First-principles data

With r2SCAN+rVV10, we obtain for Sc₂RhIn (space group Fm-3m, #225) a magnetization M of 0.00 μB per atom.

With HSE06, we obtain for Sr₂SnS₄ (space group Ama2, #40) a magnetization M of 0.00 μB per atom.

With r2SCAN+U, we obtain for CaCrP₂O₇ (space group P-1, #2) a magnetization M of 0.00 μB per atom.

Calculations on CsMgScS3 (space group Cmcm) with r2SCAN yield a magnetization M of 0.00 μB per atom.

With r2SCAN, we obtain for CsCl-type LuRh a magnetization M of 0.00 μB per atom.

With r2SCAN, we obtain for LaSc2O4 (space group Cmcm) a magnetization M of 0.00 μB per atom.

With r2SCAN, we obtain for Cr3Si (space group Pm-3n) a magnetization M of 0.00 μB per atom.

With HSE06, we obtain for half-Heusler ThRhSb a magnetization M of 0.00 μB per atom.

Calculations on PrCu4Al (space group Cmmm) with r2SCAN (remark: 4f moments left out) yield a magnetization M of 0.00 μB per atom.

Calculations on BaYCuTe₃ (space group Cmcm, #63) with r2SCAN yield a magnetization M of 0.00 μB per atom.

Calculations on Ag₂CrF₈ (space group P-1, #2) with r2SCAN yield a magnetization M of 0.18 μB per atom.

Calculations on Sn(SeO₄)₂ (space group C2/c, #15) with r2SCAN+rVV10 yield a magnetization M of 0.00 μB per atom.